DFT results

gaseous CrBr4 was studied in PBE0-D3(BJ), where its Cr-Br distance (centre to ligand) equals 2.248 Å, its intrinsic atomic orbital charge on the central Cr equals 1.07 e and its Bader charge on the central Cr equals 1.51 e.